Within DFT-PBEsol, a neutral silver vacancy defect (site 1 of 2) in Pd12Ag3Cu intermetallic [P4/mmm, tetragonal] (relative to the pure elements, supercell of 32 atoms) is found to have an energy of formation of 1.64 eV.

Within hybrid DFT (HSE06), a neutral boron vacancy defect (site 2 of 2) in Al2BP3 [Cm, monoclinic] (relative to the pure elements, supercell of 72 atoms) (remark: doubtful: it includes the strain energy of another functional's geometry) is found to have an energy of formation of 3.37 eV.

A neutral selenium vacancy defect (site 3 of 3) in Pb7Se5Te2 [C2/m, monoclinic] (relative to the pure elements, supercell of 42 atoms) was studied in DFT (LDA) (remark: doubtful: it includes the strain energy of another functional's geometry), where its energy of formation equals 2.50 eV.

Within r²SCAN+SOC, a neutral native rhodium interstitial in lanthanum rhodium germanide (La2RhGe) [Amm2, orthorhombic] (relative to the pure elements, supercell of 24 atoms) (remark: doubtful: it includes the strain energy of another functional's geometry) is found to have an energy of formation of 0.26 eV.

Within DFT (r2SCAN), a neutral lead vacancy defect in calcium lead sulfide (CaPb4S5) [I4/m, tetragonal] (relative to the pure elements, supercell of 30 atoms) is found to have an energy of formation of 2.83 eV.

A neutral native tin interstitial in magnesium thallium tin telluride (MgTl2SnTe4) [I-42m, tetragonal] (relative to the pure elements, supercell of 32 atoms) was studied in WC (remark: doubtful: it includes the strain energy of another functional's geometry), where its energy of formation equals 1.16 eV.

A neutral titanium vacancy defect in Ti2WNi intermetallic [Fm-3m, cubic] (relative to the pure elements, supercell of 32 atoms) was studied in hybrid DFT (HSE06) (remark: doubtful: it includes the strain energy of another functional's geometry), where its energy of formation equals 4.47 eV.

Within DFT-PBEsol, a neutral zinc vacancy defect (site 1 of 2) in zinc tin arsenide (Zn2SnAs3) [Cc, monoclinic] (relative to the pure elements, supercell of 36 atoms) is found to have an energy of formation of 0.78 eV.

Within rSCAN, a neutral Si vacancy (site 4 of 7) in Sn5Si7 [Pmm2] (24-atom cell, Sn-rich) (remark: doubtful: it includes the strain energy of another functional's geometry) is found to have an energy of formation of 2.62 eV.

Within r²SCAN+SOC, a neutral interstitial hydrogen atom in Sc2PAs [P4/mmm, tetragonal] (relative to the pure elements, supercell of 32 atoms) (remark: doubtful: it includes the strain energy of another functional's geometry) is found to have an energy of formation of 0.78 eV.

A neutral Ni vacancy (site 2 of 3) in Mn2Ni5Ge [Pbam] (32-atom cell, from the pure elements) was studied in DFT-PBEsol, where its energy of formation equals 1.55 eV.

A neutral Zn vacancy in HfNbZn2 [P4/mmm] (32-atom cell, from the pure elements) was studied in MACE-MPA-0 (machine-learned potential), where its energy of formation equals 2.10 eV.

A neutral titanium vacancy defect in titanium aluminum oxide (Ti2AlO) [P63/mmc, hexagonal] (relative to the pure elements, supercell of 32 atoms) was studied in DFT (r2SCAN), where its energy of formation equals 2.08 eV.

A neutral Cd-on-Zn antisite (next to 1 Se and 3 Te) in Cd2Zn2SeTe3 [Pm] (32-atom cell, from the pure elements) was studied in BEEF-vdW (remark: doubtful: it includes the strain energy of another functional's geometry), where its energy of formation equals 0.33 eV.

A neutral N vacancy in Ta4Al2CN [P-3m1] (32-atom cell, from the pure elements) was studied in DFT-PBEsol, where its energy of formation equals 2.04 eV.

A neutral aluminum vacancy defect (site 4 of 6) in Ta2NbNi3Al6 intermetallic [Cm, monoclinic] (relative to the pure elements, supercell of 36 atoms) was studied in DFT-PBEsol, where its energy of formation equals 2.65 eV.